r²SCAN+rVV10 predicts that one HF molecule in hydrogenated silicon nitride glass (SiN:H, H atomic fraction 20%) represented by Si44N62H26 (remark: not checked against measurements; the glass is a bond-switching model; for the intact gas, which may also react with the glass) has a solution energy E_sol at the lowest-energy site (gas-phase reference, negative = bound, median over 5 simulation cells) of -0.79 eV and a zero-point-corrected solution energy at the lowest-energy site (gas-phase reference, negative when bound, median over 5 cells) of -0.73 eV.
r²SCAN+rVV10 predicts that HF on fluorinated α-Al2O3(0001) with 15.3 bridging F/nm² (not dissociated, surface concentration 0.73E14 cm-2) has an adsorption-induced deformation energy of the surface of 0.01 eV, an adsorbate distortion energy of 0.01 eV, an E_int between the deformed adsorbate and surface of -0.18 eV, an E_c^nl contribution to E_ads of -0.06 eV, an adsorption ΔZPE of 0.04 eV and a highest normal-mode wavenumber of the adsorbate in the harmonic approximation of 4012 cm^-1.
DD-RSH-CAM + a hydrogenic model with r²SCAN's band mass gives Cl on As's site in zinc-blende InAs in F-43m (remark: spin-orbit coupling matters here, and is left out; this method missed its lab check) a charge-state transition level (2+/1+) referenced to the VBM of 0.52 eV, a charge-state transition level (2+/1+) under the CBM of 0.01 eV, a charge-state transition level (1+/0) referenced to the VBM of 0.53 eV and a charge-state transition level (1+/0) under the CBM of 0.00 eV.
PBEsol gives Ge randomly substituted for Si in titanium disilicide in #70 (Si-site fraction 4%, overall site fraction 2.9/100) a root-mean-square displacement of atoms from their ideal lattice positions of 0.02 Å and a largest principal strain against the perfect crystal at equal volume (in any cell, uncertain by up to 2 points) of 0.2 %.
HSEsol predicts that the Si_{Ga}–V_{In} center in indium gallium zinc oxide in #10 (ordered-cation model, ground-state structure for each q) (remark: not checked against measurements) has a charge-state transition level (1-/2-) referenced to the VBM of 1.14 eV, a ∂(ε(-1/-2) − E_VBM)/∂P of -4 meV/GPa and a d(E_C − E_T)/dp, -1/-2 level of 27 meV/GPa.
optB88-vdW//rev-vdW-DF2 gives the reaction Ir(cyclo[CCH2CH2CHCHCH2CH2CH])* → Ir* + cyclo[CCH2CH2CHCHCH2CH2CH]* on Si-terminated IrSi(011) (axes b < a < c) (remark: this method puts whole depositions too far uphill) a reaction energy at infinite separation of the adsorbed species of 1.48 eV.
HSE06 predicts that a vacancy of C in C in Fd-3m (in its lowest form at each charge) has a relaxation volume ΔV_rel of the -1 charge state, Fermi energy at the valence band edge of 0.7 Å^3, a relaxation volume of the defect with charge -1, electron chemical potential at the CBM of -0.2 Å^3, a formation energy shift per percent of tensile biaxial (001) strain, q = -1, at E_F = E_V of -34 meV/% and a first derivative of the defect formation energy with respect to tensile strain, [110] uniaxial stress, q = -1, Fermi level pinned at the top of the valence band of -17 meV/%.
ωB97M-V//r²SCAN+rVV10 predicts that the reaction Hf(NMe2)4 → HfC8H24N4(H)* (in which the surface's O-H bond parts, with what it took from the surface in brackets; Hf(NMe2)4 = tetrakis(dimethylamido)hafnium) at a full inhibitor layer of butylamine (bound by BuNH2 + OH* → C4H10N* + H2O; 4.2 per nm²) on amorphous HfO2 with 6.7×10¹⁴ OH/cm² (simulation cell cross-section 1.19 nm²) (remark: not checked against measurements; an unconfirmed saddle; one patch of a glass that a learned potential made) has an apparent activation energy relative to the separated reactants of 0.06 eV, a reaction barrier from the adsorbed state of 0.91 eV and a shift of the transition-state energy by the inhibitor, inhibited less uninhibited surface, each at its best site of 2.71 eV.
HSE06 (partly with r²SCAN force constants) + T-matrix and Boltzmann transport predicts that Mn_{Mg} in magnesium monoxide in #225 (neutral charge state, spin moment 5 μ_B, defect density 1×10²⁰ cm⁻³, within the RTA at 300 K) (remark: the same calculation in r2SCAN missed its lab check; leaves out scattering by the defect's spin or reorientation) has an upper cutoff frequency for 50% of the cumulative phonon thermal conductivity of 6.3 THz and a phonon mean free path (MFP) at which cumulative κ reaches 50% of the total of 31 nm.
r²SCAN+rVV10 gives the reaction S-H* + SiMe3(NMe2) → S-SiMe3* + HNMe2 (first ligand exchange) on zinc-blende ZnS(110), with one H2S for each top Zn, a third of them split into SH and H (periodic surface cell, 1.22 nm²) (remark: this method missed its lab check on barriers; a barrierless path may exist; a higher saddle may lie on the way; a lower path may exist; the reference surface relaxed to a lower form; the saddle covers only a later part of the step) an energy barrier measured from the start of the path of 2.86 eV, a TS energy vs. separated reactants of 1.89 eV, a reverse barrier height with respect to the products in their adsorbed state of 1.01 eV and an overall activation energy, largest rise from any state to a later one, with desorption included of 2.86 eV.
B2GP-PLYP-D3(BJ)//ωB97X-D3(BJ) gives the gas-phase dissociative electron attachment e⁻ + MgH(iPr) → Mg(iPr) + H⁻ (remark: not checked against measurements) a 0 K thermochemical limit for the reaction of 2.26 eV.
HSE06 on r²SCAN+rVV10 geometries gives a free-standing slab model of the anatase (I41/amd) TiO2 (112) surface containing 3 cation layers (unpassivated) (remark: not checked against measurements; the k-mesh can miss a band edge) a mean electron affinity χ of the two faces, referenced to the bulk conduction band minimum of 5.27 eV.
r2SCAN predicts that Ti3SiC2 in P63/mmc (remark: not checked against measurements) has a Sharvin conductance per unit area through the (0001) plane of 0.474 ×10¹⁵ S/m², a Sharvin conductance per unit area through the (10-10) plane of 0.468 ×10¹⁵ S/m², a Sharvin conductance per unit area through the (11-20) plane of 0.471 ×10¹⁵ S/m², a Sharvin conductance per unit area through the (10-11) plane of 0.479 ×10¹⁵ S/m² and an average Sharvin conductance per unit area over all plane orientations of 0.500 ×10¹⁵ S/m².
LDA on PBEsol geometries predicts that atomic site-swapping disorder in Al8Mo3 in #12 (chemical long-range order 0.75 on a scale from 0 for random to 1 for ordered) (remark: a cell changed shape, which a film might not allow) has a g(E_F), electronic density of states per atom at the Fermi level of 0.38 states/(eV atom) and an energy per atom relative to the perfect crystal of 0.141 eV atom⁻¹.
r²SCAN ΔSCF on r²SCAN+rVV10 geometries gives a C atom (in C4H10Al; bonded to 2 H, C and Al; C-C 1.53 Å, C-Al 2.03 Å) of reacted AlEt3 (split into C4H10Al (on Co) and C2H5 (on Co)) on clean Co(0001) (at a coverage of 1.19/nm²) (remark: not checked against measurements; other products may be lower) a core-level C 1s binding-energy shift (relative to C bonded to 2 H, C and Al in gaseous AlEt3, after adding the adsorbate-free surface's work function) of -1.12 eV, an initial-state part of the C 1s shift (relative to C bonded to 2 H, C and Al in gaseous AlEt3, after adding the adsorbate-free surface's work function) of 1.56 eV and a final-state (screening) part of the C 1s shift (relative to C bonded to 2 H, C and Al in gaseous AlEt3, after adding the adsorbate-free surface's work function) of -2.68 eV.
r²SCAN-D4//ωB97X-D3(BJ) predicts that the vapor-phase conversion of Ru(CH2CHCHCH2)(CO)2 into Ru(CH2CHCHCH2)(SiH3)2(CO)2 via Si2H6 oxidative addition (remark: the same calculation in ωB97M-V missed its lab check on activation energies) has a 298 K activation enthalpy for the singlet channel measured from the separated-reactant asymptote of -27.5 kJ mol⁻¹.
CCSD(T)//ωB97X-D3(BJ) gives the gas-phase dissociative ionization e⁻ + BMe(NH2)2 → BMe(NH2)⁺ + NH2 + 2 e⁻ (remark: not checked against measurements) a 0 K thermochemical limit for the reaction of 11.55 eV.
B2GP-PLYP-D3(BJ)//ωB97X-D3(BJ) gives the gas-phase dissociative ionization e⁻ + Mo(CO)5(PH3) → Mo(CO)5⁺ + PH3 + 2 e⁻ (remark: not checked against measurements) a 0 K thermochemical limit for the reaction of 10.04 eV.
HSE06 predicts that Cd_{Al} in wurtzite aluminium nitride in #186 (total magnetization (μB): 1 for q = 0, 0 for q = -1) (remark: such values missed their lab check) has an emission bandwidth at 0 K for electron capture by a center of charge 0 of 0.47 eV.
HSE06 gives monoclinic (P21/c) Hf0.5Zr0.5O2 where Gd occupies 6.25% of the cation sites and F occupies 3.12% of the anion sites (fully relaxed, single Hf15Zr15Gd2O62F2 SQS) a mean static dielectric constant at fixed strain of 18.0, a minimum principal static dielectric constant (clamped, constant strain) of 15.5, an intermediate principal value of the clamped static dielectric tensor of 18.5 and a greatest principal value of the static relative permittivity tensor at zero strain change of 20.1.
ωB97M-V//PBE0-D3(BJ) gives the gas-phase reaction CH3CH(CH3)NCHCHO → CH3CHNCHCHO + CH3 a reaction enthalpy at 298 K of 291.2 kJ mol⁻¹.
ωB97M-V//ωB97X-D3(BJ) gives the gas-phase dissociation GaO2⁻ → GaO + O⁻ (remark: not checked against measurements) a dissociation energy (T = 0 K) of 5.47 eV.
HSE06 predicts that Al on Si's site next to interstitial O in beta-Si3N4 in P63/m (in its lowest form at each charge) (remark: the supercell may bias an open shell's anisotropy; a charge isn't stable at this strain; not checked against measurements) has a formation enthalpy change of the defect in charge state +1 with -2% equibiaxial strain in the (001) plane, Fermi energy at the valence-band edge of 444 meV.
ωB97M-V//ωB97X-D3(BJ) predicts that gas-phase cleavage of the parent ion BrF3⁺ into the fragment ion BrF2⁺ and atomic F (remark: not checked against measurements) has a dissociation energy (T = 0 K) of 0.83 eV.